DFT results

| Crystal | Case | Theory | Remark | Zr–V pair migration energy along [-101] (Cu sites) [eV] | Zr–V pair migration energy along [1-21] (Cu sites) [eV] |
|---|---|---|---|---|---|
| Zr diffusion along the coincidence-site-lattice interface between Cu(111) and N-terminated WC-structured TaN(0001) | 4:3 surface unit cells, twist angle 30°, in-plane strain in TaN of -0.6% and -0.6% | PBEsol | the same calculation in r2SCAN missed its lab check; an idealized interface; may depend on the cell's width | 1.50 | 1.50 |